r²SCAN gives Ta on Sn's site next to Zn on Sn's site in rutile SnO2 (space group P42/mnm) (charge -1) (remark: such values missed their lab check, which had only other elements) a Sn 3d ΔBE (initial state, defective minus perfect crystal, 2-atom average at 4.5 Å from the defect center) of -0.42 eV, a ΔEB(Sn 3d) w.r.t. perfect bulk (initial-state approx., 1 atom, 4.7 Å from defect center) of -0.66 eV and a ΔEB(Sn 3d) w.r.t. perfect bulk (initial-state approx., 1 atom, 4.9 Å from defect center) of -0.20 eV.
r²SCAN predicts that a F_{O} center in tetragonal SnO (charge +1) (remark: such values missed their lab check, which had only other elements) has a Sn 3d ΔBE (initial state, defective minus perfect crystal, 4-atom average at 2.4 Å from the defect center) of 0.39 eV, a Sn 3d ΔBE (initial state, defective minus perfect crystal, 2-atom average at 4.2 Å from the defect center) of 0.11 eV and a ΔEB(Sn 3d) w.r.t. perfect bulk (initial-state approx., 1 atom, 4.3 Å from defect center) of 0.11 eV.